First-principles data

crystal  space group  case  functional  net moment [μB/atom]
Fe₂CoPtNi₂ (110)  P4mm, tetragonal  3.6 Å film  PBEsol  1.56
Fe4PdPt4  I4/mmm  -  PBEsol  1.43